Compound & Symmetry & System & Functional & Remark & Magnetic moment [μB per atom] \\
\hline
cubic F$_{3}$Ni & Pm-3m & - & r2SCAN+rVV10 & - & 0.3 \\
cubic Co$_{4}$GaLu & F-43m & - & HSE & - & 1.2 \\
monoclinic Ag$_{2}$MnS$_{3}$SeSi & Cm & - & HSE & - & 0.6 \\
cubic Mn$_{7}$Pd & Fm-3m & ε$_{biax}$ = -2% in the (001) plane & HISS & doubtful: the cells may be in different spin or electronic states, so their differences needn't come from the stated change & 2.3 \\
wurtz-stannite Cu$_{2}$MnS$_{4}$Si & - & - & HLE17 & - & 0.6 \\
trigonal Se$_{3}$TeVW & P3m1 & at the lattice parameters of TaWSe$_{3}$Te & LDA & - & 0.1 \\
Co3Pt & Pm-3m & - & r²SCAN & - & 1.6 \\
trigonal PtS$_{6}$VZr & P3m1 & at the lattice parameters of HfZrPtS$_{6}$ & HSE06+D3(BJ) & - & 0.1 \\